With transition-state theory on HSE06-D3(BJ)//r2SCAN+rVV10, we obtain for acetylacetone (enol) adsorbed on non-crystalline SiO2 with 4.1 surface OH groups per square nanometer (1.45 nm² supercell, gas pressure 10 Pa) (remark: not checked against measurements; one patch of a glass that a learned potential made; the slab has a lower form) a log10 of the equilibrium fractional coverage by the intact molecule at 250 °C, ignoring reactions of -3.3.